Task: estimate the B3LYP-D4/C-PCM with 12 explicit outer waters result for the water-solvated [Sn(H3SiO4)(OH)3(H2O)2] complex (octahedral, singlet, ligand bound by 1 O, protonated at O ×3; ligand, in any protonation state: silicate).
Answer: average distance between Sn and the ligand's coordinating O 2.025 angstrom, d_avg(Sn–OH) 2.043 angstrom, mean Sn–O(water) bond distance 2.212 angstrom, number of hydrogen bonds accepted from the solute by outer-shell water molecules 7 and number of hydrogen bonds accepted from outer-sphere water molecules 6